Simulation summary

the aqueous reaction of NH3 with the Si model cluster SiH3-SiH3 that cleaves its Si–Si bond (3 further explicit waters, etchant at 1 mol/L, an alternative to the lowest path found, direct path with no adduct) was studied in ωB97M-V/SMD//B3LYP-D4 (remark: this method missed its lab check; rough, as a constrained structure stands in for a saddle), where its Gibbs energy barrier at 25 °C (largest rise from the reactants or any minimum reached first) equals 143.9 kJ/mol.

Within PBE0-D3(BJ)/SMD//B3LYP-D4, the aqueous cleavage of the Sn-O bond of SnF3-OSn(OH)3 (a cluster model of SnO2) by H3PO4 (3 further explicit waters, etchant at 1 mol/L, a path on which the metal first binds the new group) (remark: this method missed its lab check; rough, as its top isn't a saddle; the metal has fewer neighbors than in many solids, so may react far more easily than its film; the metal may hold too few waters; ωB97M-V's barriers on metals are below measured ones; forms with a further bridge, which can be much lower, were left out) is found to have a Gibbs energy barrier at 25 °C (largest rise from the reactants or any minimum reached first) of 64.0 kJ/mol and a log10 of the Eyring rate per bond in s⁻¹ (25 °C, 1 mol/L of etchant) of 1.6.

Within ωB97M-V/SMD//B3LYP-D4, the aqueous oxidation of the Si-Si bond of SiF3-SiF3 (a cluster model of silicon) by peracetic acid (3 further explicit waters, etchant at 1 mol/L, multistep oxidation) (remark: this method missed its lab check) is found to have a Gibbs energy barrier at 25 °C (largest rise from the reactants or any minimum reached first, even off the path) of 17.7 kJ/mol and a log10 of the Eyring rate per bond in s⁻¹ (25 °C, 1 mol/L of etchant) of 9.7.

the aqueous cleavage of the Si-N bond of SiF3-NHCH3 (a cluster model of SiCN) by HF2⁻ (3 further explicit waters, etchant at 1 mol/L, associative path) was studied in DLPNO-CCSD(T)/CBS//B3LYP-D4 plus ωB97M-V/SMD solvation (remark: this method missed its lab check; ωB97M-V's Si-N barriers are far below those from measured etch rates), where its Gibbs energy barrier at 25 °C (largest rise from the reactants or any minimum reached first) equals 59.9 kJ/mol and its log10 of the Eyring rate per bond in s⁻¹ (25 °C, 1 mol/L of etchant) equals 2.3.

Within PBE0-D3(BJ)/SMD//B3LYP-D4, the aqueous cleavage of the Ge-Si bond of Ge(OH)2-Si on an edge of a ten-atom cage cut from silicon and capped with H, as on a (100) face, with Si elsewhere (a cluster model of SiGe) by F⁻ (3 further explicit waters, etchant at 1 mol/L, associative path) (remark: this method missed its lab check; ωB97M-V's barriers for Ge and SiGe are far above those from measured etch rates) is found to have a Gibbs energy barrier at 25 °C (largest rise from the reactants or any minimum reached first) of 115.9 kJ/mol and a log10 of the Eyring rate per bond in s⁻¹ (25 °C, 1 mol/L of etchant) of -7.5.

Within PBE0-D3(BJ)/SMD//B3LYP-D4, the aqueous cleavage of the Si-N bond of Si(NHSiH3)2(NH2)-NH2 (a cluster model of silicon nitride) by HO2⁻ (keeping its O-O bond) (3 further explicit waters, etchant at 1 mol/L, associative path) (remark: this method missed its lab check; ωB97M-V's Si-N barriers are far below those from measured etch rates) is found to have a Gibbs energy barrier at 25 °C (largest rise from the reactants or any minimum reached first) of 38.5 kJ/mol and a log10 of the Eyring rate per bond in s⁻¹ (25 °C, 1 mol/L of etchant) of 6.1.

the aqueous cleavage of the Si-N bond of Si(CH3)(NH2)2-NHSiH3 (a cluster model of SiCN) by HF with H3PO4 (3 further explicit waters, etchant at 1 mol/L, its parts already together, associative path) was studied in ωB97M-V/C-PCM//B3LYP-D4 (remark: this method missed its lab check; probably overstates the barrier, as another protonated group would leave first; another of the molecules may react from a side branch more easily; ωB97M-V's Si-N barriers are far below those from measured etch rates), where its Gibbs energy barrier at 25 °C (largest rise from the reactants or any minimum reached first) equals 51.0 kJ/mol and its log10 of the Eyring rate per bond in s⁻¹ (25 °C, 1 mol/L of preassociated etchant) equals 3.9.

Within DLPNO-CCSD(T)/CBS//B3LYP-D4 plus ωB97M-V/SMD solvation, the Al(OH)2(H2O)-OSi(OH)3 + OH⁻ reaction in water (Al–O bond breaking, Al silicate cluster model) (3 further explicit waters, etchant at 1 mol/L, hydrolysis) (remark: this method missed its lab check; the metal has fewer neighbors than in many solids, so may react far more easily than its film; the metal may hold too few waters; ωB97M-V's barriers on metals are below measured ones; forms with a further bridge, which can be much lower, were left out) is found to have a Gibbs energy barrier at 25 °C (largest rise from the reactants or any minimum reached first) of 54.0 kJ/mol and a log10 of the Eyring rate per bond in s⁻¹ (25 °C, 1 mol/L of etchant) of 3.3.

Within PBE0-D3(BJ)/SMD//B3LYP-D4, the aqueous cleavage of the Si-N bond of Si(NH2)(OH)2-NHSiH3 (a cluster model of silicon nitride) by H3PO4 with H3O⁺ (3 further explicit waters, etchant at 1 mol/L, its parts already together, associative path) (remark: this method missed its lab check; probably overstates the barrier, as another protonated group would leave first; ωB97M-V's Si-N barriers are far below those from measured etch rates) is found to have a Gibbs energy barrier at 25 °C (largest rise from the reactants or any minimum reached first) of 24.7 kJ/mol and a log10 of the Eyring rate per bond in s⁻¹ (25 °C, 1 mol/L of preassociated etchant) of 8.5.

neutral hydrolysis in water of the Si–C linkage in Si(OH)3–CH2F (cluster model of a low-k film as made or after plasma exposure) (3 further explicit waters, in pure water, an alternative to the lowest path found, associative path) was studied in ωB97M-V/SMD//B3LYP-D4 (remark: this method missed its lab check), where its Gibbs energy barrier at 25 °C (largest rise from the reactants or any minimum reached first) equals 177.8 kJ/mol.

Si–Si bond scission in SiH3-SiH3 (Si cluster model) by aqueous HF2⁻ (2 further explicit waters, etchant at 1 mol/L, a second alternative to the lowest path found, associative path) was studied in PBE0-D3(BJ)/SMD//B3LYP-D4 (remark: this method missed its lab check), where its Gibbs energy barrier at 25 °C (largest rise from the reactants or any minimum reached first) equals 106.6 kJ/mol.

Within PBE0-D3(BJ)/SMD//B3LYP-D4, H3PO4-induced splitting of SiF3-OSiH3 (SiO2 model cluster) at its Si–O bond under aqueous conditions (4 further explicit waters, etchant at 1 mol/L, associative path) (remark: this method missed its lab check) is found to have a Gibbs energy barrier at 25 °C (largest rise from the reactants or any minimum reached first) of 46.9 kJ/mol and a log10 of the Eyring rate per bond in s⁻¹ (25 °C, 1 mol/L of etchant) of 4.6.

Within r2SCAN-D4/SMD//B3LYP-D4, the cleavage of the Ti–O bond by aqueous OH⁻ in the Ti(OH)3-OTi(OH)3 cluster model of TiO2 (4 further explicit waters, etchant at 1 mol/L, hydrolysis) (remark: this method missed its lab check; the metal has fewer neighbors than in many solids, so may react far more easily than its film; the metal may hold too few waters; ωB97M-V's barriers on metals are below measured ones; forms with a further bridge, which can be much lower, were left out) is found to have a Gibbs energy barrier at 25 °C (largest rise from the reactants or any minimum reached first) of 41.7 kJ/mol and a log10 of the Eyring rate per bond in s⁻¹ (25 °C, 1 mol/L of etchant) of 5.5.

the aqueous oxidation of the Si-H bond of Si(SiH3)(NH2)(OH)-H (a cluster model of silicon with nitrogen) by HO2⁻ (3 further explicit waters, etchant at 1 mol/L, an alternative to the lowest path found, multistep oxidation) was studied in ωB97M-V/SMD//B3LYP-D4 (remark: this method missed its lab check; rough, as a constrained structure stands in for a saddle; probably too high, as this functional overestimates saddles with a long O-O bond), where its Gibbs energy barrier at 25 °C (largest rise from the reactants or any minimum reached first) equals 74.3 kJ/mol.

the aqueous cleavage of the Si-O bond of Si(C(CH3)3)(CH3)2-OSiH3 (a cluster model of a silylated oxide or low-k film) by HF with H3O⁺ (3 further explicit waters, etchant at 1 mol/L, its parts already together, direct path with no adduct) was studied in r2SCAN-D4/SMD//B3LYP-D4 (remark: this method missed its lab check), where its Gibbs energy barrier at 25 °C (largest rise from the reactants or any minimum reached first) equals 107.7 kJ/mol and its log10 of the Eyring rate per bond in s⁻¹ (25 °C, 1 mol/L of preassociated etchant) equals -6.1.

the wet-etch step in which water, helped by H3PO4, breaks the Si-Si bond of Si(OH)2-Si on an edge of a ten-atom silicon cluster terminated by H (cluster model of the (100) Si face) (3 further explicit waters, etchant at 1 mol/L, an alternative to the lowest path found, associative path) was studied in ωB97M-V/C-PCM//B3LYP-D4 (remark: this method missed its lab check), where its Gibbs energy barrier at 25 °C (largest rise from the reactants or any minimum reached first) equals 116.7 kJ/mol.

Within r2SCAN-D4/SMD//B3LYP-D4, aqueous H2O2 oxidation, with HF participating, of the Si–Ge bond in a cluster mimicking SiGe (Si(OH)3-GeH3) (3 further explicit waters, etchant at 1 mol/L, its parts already together, an alternative to the lowest path found, multistep oxidation) (remark: this method missed its lab check; ωB97M-V's barriers for Ge and SiGe are far above those from measured etch rates) is found to have a Gibbs energy barrier at 25 °C (largest rise from the reactants or any minimum reached first) of 65.4 kJ/mol.

Within LC-ωPBE-D3(BJ)/SMD//B3LYP-D4, Si–Si bond cleavage in SiH2F-SiH3 (a cluster model of silicon) via acid hydrolysis with aqueous H3O⁺ (3 further explicit waters, etchant at 1 mol/L, associative path) (remark: this method missed its lab check; probably too high, as the hydronium must stay beside the bond) is found to have a Gibbs energy barrier at 25 °C (largest rise from the reactants or any minimum reached first) of 164.0 kJ/mol and a log10 of the Eyring rate per bond in s⁻¹ (25 °C, 1 mol/L of etchant) of -15.9.

Within r2SCAN-D4/SMD//B3LYP-D4, neutral Al–N bond hydrolysis in Al(OH)2(H2O)–NHAl(OH)2(H2O) (AlN cluster model) in water (3 further explicit waters, in pure water, hydrolysis) (remark: this method missed its lab check; the metal has fewer neighbors than in many solids, so may react far more easily than its film; the metal may hold too few waters; ωB97M-V's barriers on metals are below measured ones; forms with a further bridge, which can be much lower, were left out) is found to have a Gibbs energy barrier at 25 °C (largest rise from the reactants or any minimum reached first) of 51.2 kJ/mol and a log10 of the Eyring rate per bond in s⁻¹ (25 °C, in pure water) of 3.8.

cleavage of the Si–O bond in Si(OSiH3)(CH3)2-OSiH3, a molecular model of low-k organosilicate glass, by aqueous H3PO4 + H3O⁺ (3 further explicit waters, etchant at 1 mol/L, its parts already together, an alternative to the lowest path found, direct path with no adduct) was studied in PBE0-D3(BJ)/SMD//B3LYP-D4 (remark: this method missed its lab check), where its Gibbs energy barrier at 25 °C (largest rise from the reactants or any minimum reached first) equals 95.3 kJ/mol.

Within ωB97M-V/SMD//B3LYP-D4, Ta-N scission by HCl at an oxidized Ta nitride surface (aqueous, cluster model TaO(OH)2-NHTaO(OH)2) (3 further explicit waters, etchant at 1 mol/L, its parts already together, a path on which the metal first binds the new group) (remark: this method missed its lab check; the metal has fewer neighbors than in many solids, so may react far more easily than its film; the metal may hold too few waters; ωB97M-V's barriers on metals are below measured ones; forms with a further bridge, which can be much lower, were left out) is found to have a Gibbs energy barrier at 25 °C (largest rise from the reactants or any minimum reached first) of 46.5 kJ/mol and a log10 of the Eyring rate per bond in s⁻¹ (25 °C, 1 mol/L of preassociated etchant) of 4.6.

Within r2SCAN-D4/SMD//B3LYP-D4, aqueous OH⁻ attack on the Si-H bond in SiH2(CH3)-H as a cluster model of hydrogen-rich SiC or SiCO (3 further explicit waters, etchant at 1 mol/L, associative path) (remark: this method missed its lab check) is found to have a Gibbs energy barrier at 25 °C (largest rise from the reactants or any minimum reached first) of 61.6 kJ/mol and a log10 of the Eyring rate per bond in s⁻¹ (25 °C, 1 mol/L of etchant) of 2.0.

Within PBE0-D3(BJ)/SMD//B3LYP-D4, the aqueous Si-N bond-breaking etch reaction between two HF molecules and the Si(NHSiH3)(NH2)2-NH2 cluster model of SiN_x (3 further explicit waters, etchant at 1 mol/L, its parts already together, associative path) (remark: this method missed its lab check; ωB97M-V's Si-N barriers are far below those from measured etch rates) is found to have a Gibbs energy barrier at 25 °C (largest rise from the reactants or any minimum reached first, even off the path) of 46.6 kJ/mol and a log10 of the Eyring rate per bond in s⁻¹ (25 °C, 1 mol/L of preassociated etchant) of 4.6.

Within r2SCAN-D4/SMD//B3LYP-D4, the aqueous cleavage of the Ge-O bond of GeH2(GeH3)-OH (a cluster model of germanium) by acid hydrolysis with H3O⁺ (3 further explicit waters, etchant at 1 mol/L, associative path) (remark: this method missed its lab check; rough, as its top isn't a saddle) is found to have a Gibbs energy barrier at 25 °C (largest rise from the reactants or any minimum reached first) of 30.8 kJ/mol and a log10 of the Eyring rate per bond in s⁻¹ (25 °C, 1 mol/L of etchant) of 7.4.